We ran DFT (r2SCAN) on Hf6CN2 (space group P-31m) and found that its formation energy is -1.16 eV per atom.
We ran DFT (r2SCAN) on Y$_2$MgNi$_2$ (space group P4/mbm) and found that its density is 5.25 g/cm³, its energy above competing phases is 5 meV/atom, its cohesive energy is 4.17 eV/atom and its states at Fermi level is 0.72 per eV per atom.
We ran linear response in r²SCAN on Lu$_3$Os (space group Pnma) and found that its electron-phonon coupling λ is 0.32.
When the (110) surface of GaGeO3 (space group C2/c) is calculated with DFT (r2SCAN), the surface energy is 0.20 J/m².
When ZnAlSbTe (space group R3m) is calculated with DFT (r2SCAN), the lattice thermal conductivity along a at 300 K by the Boltzmann equation in r2SCAN is 16.03 W/(m K), the lattice thermal conductivity along b at 300 K by the Boltzmann equation in r2SCAN is 16.03 W/(m K), the lattice thermal conductivity along c at 300 K by the Boltzmann equation in r2SCAN is 14.41 W/(m K), the free path beyond which half of the heat is carried at 300 K by the Boltzmann equation in r2SCAN is 91.7 nm, the mean lattice thermal conductivity with one isotope of each element at 300 K by the Boltzmann equation in r2SCAN is 16.10 W/(m K) and the share of the heat-carrying phonons' scattering that is by four-phonon collisions at 300 K by the Boltzmann equation in r2SCAN is 15.1 %.
We ran DFT (r2SCAN) on CuCd$_2$GaTe$_4$ (space group I-42m) and found that its electron-phonon coupling λ with 0.1 holes per atom in r2SCAN is 0.23, its logarithmic mean energy of the phonons that couple with 0.1 holes per atom in r2SCAN is 7.2 meV, its superconducting temperature by anisotropic theory with 0.1 holes per atom in r2SCAN is 0.0 K and its superconducting temperature with 0.1 holes per atom in r2SCAN is 0.0 K.
When AsTeSe$_3$ (space group P2$_1$/m) is calculated with r²SCAN+rVV10, the density is 5.56 g/cm³, the energy above competing phases is 87 meV/atom, the cohesive energy is 2.72 eV/atom and the states at Fermi level is 0.20 per eV per atom.
When MgZrI$_6$ (space group P-31c) is calculated with r²SCAN+rVV10, averaged at 300 K, the mean hole mass is 1.26 mₑ.
We ran r²SCAN's bands fitted to HSE06's (with spin-orbit coupling) on CaZn$_2$P$_2$ (space group P-3m1) and found that its band gap of the bands used, in HSE06 with spin-orbit coupling is 1.49 eV.
When NaSrP (space group P-62m) is calculated with a model fitted to full electron-phonon transport (PBEsol, on bands fitted to HSE06's), the best power factor with electrons, as a mean over directions, by a model fitted to full matrix elements is 2.8 μW/(cm K²).
When InPaO$_4$ (space group I4$_1$/amd) is calculated with DFT (r2SCAN), the volume is 12.4 Å³ per atom.
When Sr$_2$ZnS$_3$ (space group Pnma) is calculated with strained cells' levels (r²SCAN, without spin-orbit coupling), the electrons' deformation potential is 2.8 eV.
When the (100) surface of FeCoSn2 (space group P2/m) is calculated with DFT-PBEsol, the work function is 4.11 eV.
When Ni3(AsO4)2 (space group Cmce) is calculated with r²SCAN+U, the free path beyond which half of the heat is carried at 300 K by the Boltzmann equation in r2SCAN+U is 80.2 nm, the share of the heat-carrying phonons' scattering that is by four-phonon collisions at 300 K by the Boltzmann equation in r2SCAN+U is 3.0 % and the share of the lattice thermal conductivity in r2SCAN+U at 300 K that is left in grains of 50 nm is 41.9 %.
We ran r²SCAN+rVV10, quasi-harmonic to first order on tetragonal GaNaTe₂ (space group No. 140) and found that its thermal pressure coefficient at 300 K by r2SCAN is 2.22 MPa/K, its mean Grüneisen parameter at 300 K by r2SCAN is 1.57 and its mean linear thermal expansion at 300 K by r2SCAN is 28.8 10⁻⁶/K.
We ran G0W0@r²SCAN, before the exciton on ordered Cd$_{0.2}$Zn$_{0.8}$S (space group I-4) and found that its theoretical band gap by G0W0, before the exciton is 3.33 eV.
When Ag2HgSiTe3Se (space group Cm) is calculated with hybrid DFT (HSE06), the theoretical band gap is 0.93 eV.
We ran Meep, on r²SCAN on Ca2Rh3P (space group R-3m) and found that its wire grid's extinction ratio at 365 nm is 19.6 dB and its wire grid's transmittance at 365 nm is 63 %.
We ran hybrid DFT (HSE06) on Li$_2$BaGeO$_4$ (space group I-42m) and found that its theoretical band gap is 5.70 eV.
When HfSBr (space group Pmmn) is calculated with r²SCAN+rVV10, from the optical spectrum, the plasma energy of the free electrons is 4.20 eV.
When In$_5$SnAs$_3$Te (space group P1) (temperature: 300, mass of: As, mass: 121.8) is calculated with Boltzmann equation in r²SCAN+rVV10, with As's mass set to 121.8 (remark: without scattering by electrons), the lattice thermal conductivity along b at 300 K by the Boltzmann equation in r2SCAN, with one element's mass changed is 6.28 W/(m K) and the lattice thermal conductivity along c at 300 K by the Boltzmann equation in r2SCAN, with one element's mass changed is 6.44 W/(m K).
We ran r²SCAN+rVV10 on the (001) surface of Sr3Ga2As4 (space group C2/c) and found that its surface energy is 0.72 J/m².
When ZnHPO$_4$·H$_2$O (space group P-1) is calculated with BSE on r²SCAN, the linear dichroism of the O K edge is 2.10 Mb and the depth of the O K edge's first peak under the conduction band by the Bethe-Salpeter equation is -1.3 eV.
We ran r²SCAN+rVV10 on the (102) surface plane of ordered InSb$_{0.5}$As$_{0.5}$ (space group I-42d) and found that its surface energy is 0.61 J/m².
When MnPt$_5$ (space group Cmmm) is calculated with r²SCAN, with independent particles, the film's extinction coefficient k at 248 nm is 2.26 and the film's refractive index n at 248 nm is 1.16.
We ran r²SCAN, with HSE06's ε∞ on BaCrF5 (space group P212121) and found that its static dielectric constant is 8.3.
We ran hybrid DFT (HSE06) on In$_2$AlP$_3$ (space group I-4m2) and found that its theoretical band gap is 2.12 eV.
We ran DFT (r2SCAN) on Sr$_6$Sn$_2$ON (space group Fm-3m) and found that its bulk modulus is 48 GPa.
When A15 Mo$_3$Al is calculated with DFT (r2SCAN), the shear modulus is 130 GPa and the Young's modulus is 330 GPa.
We ran DFT (r2SCAN) on Fe$_5$Ni (space group Cmmm) and found that its largest atomic moment is 3.03 μB, its magnetisation is 2.44 T, its size of the spin polarisation at Fermi level is 48 % and its lead of parallel spins over the best other order is 101 meV per magnetic atom.
When the (01-12) surface plane of Ba$_3$LaO$_4$ (space group R-3m) is calculated with r²SCAN+rVV10, the work function is 2.39 eV.
We ran r²SCAN+rVV10 on SrBeF$_4$ (space group P2$_1$/c) and found that its volume is 12.1 Å³ per atom.